Computed values

crystal & symmetry & functional & remark & result \\
\hline
MnPt$_2$Ga & P4/mmm & r2SCAN & not the ground state & density of states within about 0.2 eV of the Fermi level 0.255 states/eV per atom; mean Fermi velocity 6.425 10⁵ m/s; spin polarisation near the Fermi level -14.88 %; largest spin moment on one atom 4.114 μB \\
Ca$_2$Co$_2$CSi & C2/m & r2SCAN+rVV10 & - & volume 17 Å³/atom \\
LaNbS$_4$ & P2/c & r2SCAN & - & mean distance from the S site to its first shell of neighbours 2.418 Å \\
Mg4HgSSe4 & R3m & r2SCAN & - & lowest optical phonon at the zone centre (negative if imaginary) 22.23 cm⁻¹ \\